Calculated properties

crystal	space group	theory	lowest zone-centre optic mode frequency (negative when imaginary) [1/cm]
ordered In0.75Al0.25As0.75Sb0.25	Pmm2	r2SCAN	42.89